## Br7Ca2Cs3 (space group I4/mmm, no. 139)
r²SCAN+rVV10 shifted to the HSE06 gap results
direct absorption edge (α = 1 μm⁻¹): 5.84 eV
calculated absorption onset energy minus bandgap: 0.21 eV
direct absorption edge (α = 10 μm⁻¹): 6.33 eV
589 nm absorption coefficient due to k-conserving transitions: 0.00 per μm
maximum theoretical PV efficiency for a 0.5-micrometer-thick absorber (direct absorption only): 0.0 %

## SrYGaS4 (space group P21/m)
r²SCAN shifted to the HSE06 gap results
direct absorption edge (α = 1 μm⁻¹): 3.76 eV
calculated absorption onset energy minus bandgap: 1.17 eV
direct absorption edge (α = 10 μm⁻¹): 4.21 eV
589 nm absorption coefficient due to k-conserving transitions: 0.00 per μm
maximum theoretical PV efficiency for a 0.5-micrometer-thick absorber (direct absorption only): 0.8 %

## CsInCl4 (space group I41/a)
r²SCAN+rVV10 shifted to the HSE06 gap results
direct absorption edge (α = 1 μm⁻¹): 5.31 eV
calculated absorption onset energy minus bandgap: 0.03 eV
direct absorption edge (α = 10 μm⁻¹): 5.73 eV
589 nm absorption coefficient due to k-conserving transitions: 0.00 per μm
maximum theoretical PV efficiency for a 0.5-micrometer-thick absorber (direct absorption only): 0.0 %

## C6H14ClGdN10O7 (space group P-1, no. 2)
r²SCAN+rVV10 shifted to the HSE06 gap results
direct absorption edge (α = 1 μm⁻¹): 5.55 eV
calculated absorption onset energy minus bandgap: 0.12 eV
direct absorption edge (α = 10 μm⁻¹): 5.73 eV
589 nm absorption coefficient due to k-conserving transitions: 0.00 per μm
maximum theoretical PV efficiency for a 0.5-micrometer-thick absorber (direct absorption only): 0.0 %

## LaMoO4Cl (space group P21/c)
r²SCAN shifted to the HSE06 gap results
direct absorption edge (α = 1 μm⁻¹): 4.54 eV
calculated absorption onset energy minus bandgap: 0.40 eV
direct absorption edge (α = 10 μm⁻¹): 4.95 eV
589 nm absorption coefficient due to k-conserving transitions: 0.00 per μm
maximum theoretical PV efficiency for a 0.5-micrometer-thick absorber (direct absorption only): 0.0 %

## tetragonal C2Sr (space group I4/mmm, no. 139)
r²SCAN shifted to the HSE06 gap results
direct absorption edge (α = 1 μm⁻¹): 3.89 eV
calculated absorption onset energy minus bandgap: 0.94 eV
direct absorption edge (α = 10 μm⁻¹): 4.46 eV
589 nm absorption coefficient due to k-conserving transitions: 0.00 per μm
maximum theoretical PV efficiency for a 0.5-micrometer-thick absorber (direct absorption only): 0.1 %

## AcAlBaS4 (space group P2_1/m, no. 11)
r²SCAN+rVV10 shifted to the HSE06 gap results
direct absorption edge (α = 1 μm⁻¹): 3.73 eV
calculated absorption onset energy minus bandgap: 0.87 eV
direct absorption edge (α = 10 μm⁻¹): 4.66 eV
589 nm absorption coefficient due to k-conserving transitions: 0.00 per μm
maximum theoretical PV efficiency for a 0.5-micrometer-thick absorber (direct absorption only): 1.0 %

## Bi2F2O9Rb2Se3 (space group Cm, no. 8)
r²SCAN shifted to the HSE06 gap results
direct absorption edge (α = 1 μm⁻¹): 4.90 eV
calculated absorption onset energy minus bandgap: 0.37 eV
direct absorption edge (α = 10 μm⁻¹): 5.07 eV
589 nm absorption coefficient due to k-conserving transitions: 0.00 per μm
maximum theoretical PV efficiency for a 0.5-micrometer-thick absorber (direct absorption only): 0.0 %